{"formula": "half-Heusler ScPtSb", "sg": "F-43m", "xc": "r²SCAN", "ρ [g/cm3]": 9.38, "energy relative to the most stable decomposition products [meV/atom]": -265, "cohesive energy of the solid [eV per atom]": 5.39}
{"formula": "hexagonal KBaHg6", "sg": "P-6m2", "xc": "r²SCAN", "ρ [g/cm3]": 9.54, "energy relative to the most stable decomposition products [meV/atom]": 17, "cohesive energy of the solid [eV per atom]": 1.08, "D(EF) [per eV per atom]": 0.51}
{"formula": "orthorhombic ScPt2Si", "sg": "Cmcm", "xc": "r²SCAN", "ρ [g/cm3]": 12.11, "energy relative to the most stable decomposition products [meV/atom]": -4, "cohesive energy of the solid [eV per atom]": 6.23, "D(EF) [per eV per atom]": 0.25}
{"formula": "monoclinic ScSe2", "sg": "C2/m", "xc": "r²SCAN", "ρ [g/cm3]": 4.59, "energy relative to the most stable decomposition products [meV/atom]": 58, "cohesive energy of the solid [eV per atom]": 4.61}